Calculated properties

When orthorhombic MnCu2Pt2Pd4 (space group No. 44) is calculated with PET-OMat-S (machine-learned potential), the bulk elastic modulus is 140 GPa.
When tetragonal Pd4Cu5 (space group No. 139) is calculated with EAM (force field), the bulk elastic modulus is 145 GPa.
We ran rVV10 on monoclinic NbMoSe4 (space group No. 6) and found that its bulk elastic modulus is 49 GPa.
When tetragonal Mn3CoPtNi (space group No. 99) is calculated with SevenNet-l3i5 (machine-learned potential), the bulk elastic modulus is 135 GPa.
We ran DFT (PBEsol) on tetragonal MgTiZn (space group No. 129) and found that its bulk elastic modulus is 70 GPa.
When orthorhombic Ta6NbMo5 (space group No. 71) is calculated with r2SCAN meta-GGA, the bulk elastic modulus is 229 GPa.
When rhombohedral Co2PtCu2 (space group No. 166) is calculated with SevenNet-0 (machine-learned potential), the bulk elastic modulus is 187 GPa.
We ran r2SCAN meta-GGA on trigonal Y2CF2 (space group No. 164) and found that its bulk elastic modulus is 125 GPa.
We ran SevenNet-l3i5 (machine-learned potential) on tetragonal UPS (space group No. 129) and found that its bulk elastic modulus is 81 GPa.
When tetragonal BaAuP (space group No. 119) is calculated with HISS, the bulk elastic modulus is 64 GPa.
We ran SevenNet-l3i5 (machine-learned potential) on trigonal Ba6Mo3O14 (space group No. 143) and found that its bulk elastic modulus is 39 GPa.
We ran DFT (PBEsol) on monoclinic Y4Ni4Ga (space group No. 12) and found that its bulk elastic modulus is 93 GPa.
When triclinic InB3SbAs3 (space group No. 1) is calculated with r2SCAN meta-GGA, the bulk elastic modulus is 95 GPa.
When tetragonal CaSc2Pt3 (space group No. 123) is calculated with DFT (PBEsol), the bulk elastic modulus is 112 GPa.
When tetragonal Y3Co2Zn (space group No. 123) is calculated with DFT (PBEsol), the bulk elastic modulus is 83 GPa.
We ran r2SCAN meta-GGA on Li4Au3Sb (space group I4/mmm) and found that its bulk elastic modulus is 56 GPa.